Computed values

Compound	Space group	Case	Theory	Remark	Result	expt.
NiCoFe$_{4}$O$_{8}$	R3m	-	r²SCAN+U	-	volume 11 Å³ per atom	-
DyCrB4	Pbam	-	DFT (PBEsol)	-	mass density 7.50 g/cm3	-
corundum-type Mg$_{4}$Nb$_{2}$O$_{9}$	-	-	r²SCANh	-	calculated E$_{gap}$ 5.1 eV	-
Li$_{2}$CoFe$_{3}$O$_{8}$	P2/c	-	DFT (r2SCAN)	-	mass density 4.45 g/cm3; cohesive energy 4.83 eV atom⁻¹	-
MnReBr$_{6}$	Imm2	-	r²SCAN+U+rVV10	-	volume 29 Å³ per atom	-
elpasolite cesium lithium lanthanum bromide	Fm$\bar{3}$m	-	r²SCAN+rVV10	-	volume 35 Å³ per atom	-
NaTl$_{2}$InF$_{6}$	Fm$\bar{3}$m	-	an optimally tuned hybrid (PBE-based, with a spin-orbit correction)	-	calculated direct–fundamental bandgap difference (optimally tuned hybrid functional) 0.00 eV	-
ZrSe2S	P21/m	gap: HSE06, wavelength: 589, thickness: 500	r²SCAN+rVV10 with independent particles and HSE06's gap, at 589 nm	-	n(589 nm) 3.52; birefringence at 589 nm 1.015	-
CaTh$_{2}$FeSb$_{6}$	C2	-	the learned potential PET-OMATPES, at its own relaxed structure and not DFT's	-	mean atomic volume of the MLFF-optimized structure 28.03 Å³ per atom; formation energy from a machine learning potential at its own optimized geometries -0.710 eV atom⁻¹; ΔE$_{MLIP}$ vs. competing phases (all phases MLIP-relaxed) 69 meV/atom	-
RbBa$_{2}$Ta$_{3}$O$_{10}$	P4/mmm	-	DFT (r2SCAN)	-	net magnetization 0.0 μB/atom	-
KNiBr$_{3}$	P6$_{3}$/mmc	species: H2O	r²SCAN+rVV10	-	energy liberated on incorporation of H$_{2}$O 0.76 eV per molecule; H$_{2}$O uptake by weight in the first reaction step 32.0 %	-
LuB$_{3}$O$_{6}$	Ibam	-	DFT (PBE)	-	mass density 5.15 g/cm3; cohesive energy 6.86 eV atom⁻¹	-
K2Pb(SO4)2	R-3m	-	DFT (PBE)	-	ΔE$_{f}$ -1.7 eV atom⁻¹	-
langasite-type La$_{3}$Zn$_{3}$Ge$_{2}$SbO$_{14}$	-	-	hybrid DFT (HSE06)	-	ΔE$_{f}$ -2.3 eV atom⁻¹	-
Lu$_{3}$O$_{3}$(BO$_{3}$)	P6$_{3}$/m	-	DFT (PBE)	-	net magnetization 0.0 μB/atom	-
NaMn$_{4}$O$_{8}$	P4$_{2}$/m	-	hybrid DFT (HSE06)	-	calculated E$_{gap}$ 2.5 eV	-
MnTiBr$_{5}$	P2/c	-	r²SCAN+U+rVV10	the magnetic order is undecided	maximum local magnetic moment 4.56 μ_B; magnetic polarization J 0.00 T; energy gain of the FM state over the most stable alternative spin configuration 0.0 meV per magnetic atom	-
MoOBr$_{4}$	I4	start: r²SCAN	G₀W₀@r²SCAN	-	smallest direct quasiparticle gap from G0W0 on top of r2SCAN 1.49 eV; smallest vertical gap minus band gap by single-shot GW on r2SCAN orbitals 0.00 eV	-
paraelectric antimony sulfide iodide	Pnma	-	hybrid DFT (HSE06)	-	calculated min. direct gap 2.39 eV	smallest direct gap = 1.88 eV (paraelectric, along c, 298 K, E parallel to c, absorption edge)
Li$_{2}$ThSe$_{3}$	R$\bar{3}$	-	rev-vdW-DF2	-	net magnetization 0.0 μB/atom	-
Ca$_{2}$MnFeO$_{5}$	Ima2	-	r²SCAN+U	-	calculated E$_{gap}$ 1.3 eV	-
MnTcO$_{3}$	R$\bar{3}$	-	r²SCAN+U	-	maximum local magnetic moment 4.06 μ_B; magnetic polarization J 0.41 T; energy gain of the FM state over the most stable alternative spin configuration -174 meV per magnetic atom	-
SmMoO4Cl	C2/m	-	hybrid DFT (HSE06)	4f levels left out	calculated E$_{gap}$ 4.0 eV	-
TaCo$_{2}$	Fd$\bar{3}$m	spin-unpolarized	DFT (r2SCAN)	-	ΔE$_{f}$ 0.0 eV atom⁻¹	-
BiPt$_{2}$ScO$_{8}$	C2/m	-	DFT (r2SCAN)	-	volume 12 Å³ per atom	-
VSO$_{4}$·H$_{2}$O	C2/c	-	DFT (r2SCAN)	-	volume 10 Å³ per atom	-
Hf6Pd7Al16	Fm-3m	-	DFT (r2SCAN)	-	ΔE$_{f}$ -0.8 eV atom⁻¹	-
Pt$_{2}$Sn$_{3}$Te$_{3}$	R$\bar{3}$	-	DFT (r2SCAN)	-	net magnetization 0.0 μB/atom	-
TaI$_{3}$Cl$_{2}$	P$\bar{1}$	-	r²SCAN+rVV10	-	ΔE$_{f}$ -1.0 eV atom⁻¹	-
Sc6NiSi3	Cmcm	no spin	DFT (PBE)	-	volume 19 Å³ per atom	-
Li4GaCr3O8	P2/m	-	r²SCAN+U	-	net magnetization 0.0 μB/atom	-
HfSnCl$_{6}$	R$\bar{3}$	-	r²SCAN+rVV10	-	net magnetization 0.0 μB/atom	-